First-principles data

Q: What does N12 give for the (010) facet of Mg-Au-Zn compound Mg$_3$Au$_2$Zn$_4$ (C2/m, No. 12) (film thickness 8.5 Å) (remark: doubtful)?
A: The DOS near E$_F$ (about ±0.2 eV) is 0.490 states/eV per atom.

Q: What does PBEsol give for the (001) facet of Ti-Nb compound Ti$_2$Nb (I4/mmm, No. 139) (film thickness 17.5 Å)?
A: The DOS near E$_F$ (about ±0.2 eV) is 1.700 states/eV per atom.

Q: What does optPBE-vdW give for an isolated sheet of VSn$_3$S$_3$Se$_5$ (Pm, No. 6) (2-layer)?
A: The DOS near E$_F$ (about ±0.2 eV) is 0.291 states/eV per atom, the near-E$_F$ spin polarization is 57.37 % and the largest on-site spin moment is 0.971 μ_B.

Q: What does TM give for the (11-20) surface of Pt2Pd7 (P-31m) (9.5 Å film)?
A: The DOS near E$_F$ (about ±0.2 eV) is 1.963 states/eV per atom.